Computed values

Formula & Space group & Case & Method & Remark & Result \\
\hline
polar orthorhombic (Pca21) Hf0.5Zr0.5O2 with Pb on 3.12% of the cation sites and compensating vacancies on 1.56% of the O sites & - & stress-free, one quasi-random Zr16Hf15PbO63 cell, uniform polarization reversal with oxygen crossing the cation planes, through Pbcm & r²SCAN & the same calculation in r2SCAN+rVV10 missed its lab check; real films switch at far lower fields & E$_{c}$,int from the path's maximum slope, forward direction 15.8 MV/cm; E$_{c}$ (intrinsic, max. path slope, backward) 15.7 MV/cm \\
hydroxylated ZrO$_{2}$($\bar{1}$11) in the monoclinic phase, with 4.5 bridging OH/nm² & - & reaction Zr(NMe2)4 → Zr(NMe2)3* + NMe2* (Zr(NMe2)4 = tetrakis(dimethylamido)zirconium) at a full inhibitor layer of acetic acid (bound by AcOH + OH* → C2H3O2* + H2O; 4.5 per nm²), less one molecule per cell,, 1.33 nm² periodic slab model & optB88-vdW//r²SCAN+rVV10 & not checked against measurements; in the adsorbed product the ligand only bridges to the surface & reaction energy from the separated reactants to the adsorbed products -0.25 eV \\
Rh & Fm$\bar{3}$m & interstitial boron at an intrinsic stacking fault on the (111) plane & r²SCAN & - & Bader charge of B at the lowest-energy site in the fault 0.30 e; d$_{NN}$(B), lowest-energy fault site 2.011 angstrom; QTAIM charge of B at a site remote from the fault 0.31 e; B nearest-neighbour distance far from the fault plane 2.028 angstrom; defect relaxation volume away from the fault, in the bulk-like region 8.8 Å^3 \\
Be$_{2}$Ta$_{3}$ & P4/mbm & DFT-r2SCAN optimised crystal structure & PBEsol + Boltzmann transport with a constant mean free path & not checked against measurements & three-axis average of the transverse orbital MR at a field-mean free path product of 100 T nm 1.4 %; three-axis average of the transverse orbital MR at a field-mean free path product of 1000 T nm 34 %; orbital LMR at B × MFP = 100 T nm (mean of three axes) 0.43 %; orbital LMR at B × MFP = 1000 T nm (mean of three axes) 8.6 % \\
gas-phase reaction InMe2Br → InMe2 + Br & - & - & PBE0-D3(BJ) & not checked against measurements & bond-breaking enthalpy at 298 K 366.6 kJ mol⁻¹; ΔrS(298 K, 1 bar) 135 J/(mol K) \\
dimerized Si(100) (2×1) fully covered by OH/H pairs, one per dimer, with the OH groups in line along one side of the row & - & surface Si atom (bonded to H and 2 Si, and to C of the adsorbate; 1.5 Å below the adsorbate-free surface's top heavy atom) beside reacted hexafluorobutadiene (split into C4F5 (on Si) and F (on Si)), surface coverage 0.85 nm⁻² & r²SCAN+rVV10 & other products may be lower & bond distance R(Si–H) 1.50 angstrom; minimum bond distance r$_{min}$(Si–Si) 2.34 angstrom; longest Si-Si bond distance 2.36 angstrom; surface–adsorbate Si–C bond length 1.89 angstrom \\
gaseous ZnMe(NHMe)⁺ & - & doublet, cation of: methyl(methylamido)zinc & ωB97X-D3(BJ) & - & net Hirshfeld charge on the Zn atom 0.66 e; Hirshfeld charge of the methyl ligand -0.08 e; Hirshfeld charge on the methylamido ligand 0.41 e; Hirshfeld spin population on the Zn atom 0.04; Hirshfeld-partitioned spin population of the methyl fragment -0.01; Hirshfeld spin population on the methylamido ligand 0.96 \\
wz-AlN with a cation-site Lu concentration of 16.7% & - & zero stress, one Al$_{40}$Lu$_{8}$N$_{48}$ special quasirandom structure (SQS), single-domain & r²SCAN+rVV10 & this method missed its lab check & piezoelectric strain coefficient d$_{33}$ 9.7 pm/V; piezoelectric strain coefficient d$_{31}$ -4.0 pm/V; piezoelectric strain coefficient d$_{15}$ -3.1 pm/V; effective piezoelectric coefficient d33,f of a clamped film along c 6.37 pm/V \\
amorphous SiO2 on amorphous InGaZnO4 & - & Ga atom (bonded to 4 O at 1.85 to 1.87 Å; 5.2 Å into the amorphous InGaZnO4 from the interface) in a stack & HSE06 & one small model of the interface & q$_{IAO}$(Ga) in the ground state 1.07 e \\
amorphous oxide with a metal composition of In:Ga:Zn = 3:1:1 & - & O atom (bonded to 2 In and 2 Ga; 2.44 Å from the defect) at an O vacancy holding two H (charge 0; as two H on metals; the missing O was bonded to 1 In and 3 Zn; nearest metals Zn at 1.9 Å, Zn at 2.1 Å, In at 2.1 Å, Zn at 2.8 Å and Zn at 3.3 Å) & r²SCAN & such values missed their lab check; a learned potential made the glass & ¹⁷O C_Q 2.62 MHz; η$_{Q}$ 0.35 \\
bare monoclinic HfO2(-111) & - & one impact of a neutral 35 eV Ar atom, incident along the normal, aimed at a point 0.1 Å from the middle of the widest gap between the top atoms, on a line that passes 0.30 Å from O 2.0 Å below the top and 1.78 Å from Hf 1.5 Å below the top, slab at 0 K, depths below the host's highest atom, negative above it & r²SCAN molecular dynamics & one trajectory, not a mean & kinetic energy (KE) of the substrate atoms at a simulation time of 28.9 fs 5.67 eV; kinetic energy (KE) of the substrate atoms at a simulation time of 39.9 fs 11.90 eV; kinetic energy (KE) of the substrate atoms at a simulation time of 83.1 fs 11.24 eV; kinetic energy (KE) of the substrate atoms at a simulation time of 115.8 fs 8.85 eV; kinetic energy (KE) of the substrate atoms at a simulation time of 130.3 fs 11.24 eV; kinetic energy (KE) of the substrate atoms at a simulation time of 158.8 fs 9.64 eV \\
the second transition state in the aqueous cleavage of the Si-O bond of SiH2(OH)-OSiH3 (a cluster model of hydrogen silsesquioxane) by OH⁻ & - & 3 further explicit waters, etchant at 1 mol/L, associative path; at this point: Si-O breaks & ωB97M-V/SMD//B3LYP-D4 & - & WBI of the Si–O bond to the leaving group 0.19; IAO atomic charge at the Si centre 1.37 e; IAO partial charge of the leaving oxygen atom -1.03 e \\
W3 adsorbed on single-layer 1T-SnS$_{2}$ & - & most stable structure found, including reactions with the surface & r²SCAN+rVV10 & this method missed its lab check; it reacts with the surface, and a lower structure may well be missing & energy per atom to break the cluster up completely into isolated adatoms on the surface 0.77 eV; E$_{form}$ per atom (vs. bulk metal) 1.17 eV; average binding energy per atom of the supported cluster, free-atom reference (positive = bound) 7.19 eV \\
cyclopentadienyl (Cp) adlayer on Al/Ir-terminated IrAl(110) & - & periodic surface cell of 1.79 square nanometres & optB88-vdW//rev-vdW-DF2 & not checked against measurements & integral formation energy per adsorbate at 0.6 nm⁻², CH$_{4}$(g)/H$_{2}$(g) references 4.82 eV; integral formation energy per adsorbate at 1.1 nm⁻², CH$_{4}$(g)/H$_{2}$(g) references 4.85 eV; integral formation energy per adsorbate at 1.7 nm⁻², CH$_{4}$(g)/H$_{2}$(g) references 4.85 eV; integral formation energy per adsorbate at 2.2 nm⁻², CH$_{4}$(g)/H$_{2}$(g) references 4.86 eV; integral formation energy per adsorbate at 2.8 nm⁻², CH$_{4}$(g)/H$_{2}$(g) references 5.00 eV; integral formation energy per adsorbate at 3.9 nm⁻², CH$_{4}$(g)/H$_{2}$(g) references 5.17 eV \\
WAl$_{5}$ & P6$_{3}$22 & Al$_\text{i}$ defect & r²SCAN & this method missed its lab check on diffusion in compounds & E$_{m}$ in the basal plane 0.28 eV; activation enthalpy of diffusion perpendicular to c, ΔH$_{f}$ + ΔH$_{m}$, at stoichiometry and 300 °C 4.98 eV; migration energy along the c axis 0.23 eV; E$_{a}$ of diffusion along [001], formation energy included, stoichiometric material at 300 °C 4.93 eV \\
single Pt atom on free-standing graphene with a double vacancy in its 555-777 reconstruction & - & in its adsorbed configuration & r²SCAN+rVV10 & - & electrons lost by Pt according to Bader charge analysis 0.04 e; nearest-neighbor Pt–C distance 2.02 angstrom \\